Simulation summary

Q: What does r²SCAN give for orthorhombic rubidium neodymium copper sulfide (RbNd₂CuS₄) [No. 63]?
A: The mean phonon frequency (Rb) is 80 cm-1, the mean phonon frequency (Nd) is 110 cm-1, the mean phonon frequency (Cu) is 107 cm-1 and the mean phonon frequency (S) is 223 cm-1.

Q: What does r2SCAN+rVV10 give for tetragonal bismuthyl bromide?
A: The mean phonon frequency (Bi) is 97 cm-1, the mean phonon frequency (O) is 377 cm-1 and the mean phonon frequency (Br) is 101 cm-1.

Q: What does r²SCAN give for SrPO3F [P21/c]?
A: The mean phonon frequency (Sr) is 133 cm-1, the mean phonon frequency (P) is 640 cm-1, the mean phonon frequency (O) is 495 cm-1 and the mean phonon frequency (F) is 343 cm-1.

Task: estimate the r²SCAN result for La2RhIn8 [P4/mmm].
Answer: mean phonon frequency (La) 117 cm-1, mean phonon frequency (Rh) 133 cm-1 and mean phonon frequency (In) 95 cm-1

Task: estimate the r²SCAN result for Pt5ZnAs [P4/mmm].
Answer: mean phonon frequency (Pt) 110 cm-1, mean phonon frequency (Zn) 133 cm-1 and mean phonon frequency (As) 187 cm-1

Task: estimate the r2SCAN+U result for monoclinic MnV₂O₆ (manganese(II) metavanadate) [No. 15].
Answer: mean phonon frequency (Mn) 187 cm-1, mean phonon frequency (V) 402 cm-1 and mean phonon frequency (O) 421 cm-1

Q: What does r2SCAN+U give for monoclinic Co(VO)₂(PO₄)₂ [No. 14]?
A: The mean phonon frequency (Co) is 208 cm-1, the mean phonon frequency (V) is 344 cm-1, the mean phonon frequency (P) is 643 cm-1 and the mean phonon frequency (O) is 506 cm-1.

Q: What does r²SCAN give for Ca3CuIrO6 [C2/c]?
A: The mean phonon frequency (Ca) is 207 cm-1, the mean phonon frequency (Cu) is 207 cm-1, the mean phonon frequency (Ir) is 192 cm-1 and the mean phonon frequency (O) is 401 cm-1.

Task: estimate the r²SCAN result for ZnInON [Pmc21].
Answer: mean phonon frequency (Zn) 171 cm-1, mean phonon frequency (In) 159 cm-1, mean phonon frequency (O) 388 cm-1 and mean phonon frequency (N) 543 cm-1

Task: estimate the r2SCAN+U result for Co2B2O5 [P-1].
Answer: mean phonon frequency (Co) 202 cm-1, mean phonon frequency (B) 896 cm-1 and mean phonon frequency (O) 514 cm-1

Q: What does r²SCAN give for monoclinic Cu₂GeSe₃ (copper germanium selenide) [No. 9]?
A: The mean phonon frequency is 149 cm-1, the Debye temperature of the mean phonon frequency is 285 K, the widest phonon gap is 18 cm-1, the zero point energy is 27.6 meV/atom and the isochoric specific heat at 298 K is 0.326 J/(g K).
In the lab, Cu2GeSe3 (Imm2) shows a Debye temperature of 168 K.

Task: estimate the r2SCAN+U result for monoclinic CuNiP₂O₇ [No. 5].
Answer: mean phonon frequency (Cu) 169 cm-1, mean phonon frequency (Ni) 212 cm-1, mean phonon frequency (P) 641 cm-1 and mean phonon frequency (O) 525 cm-1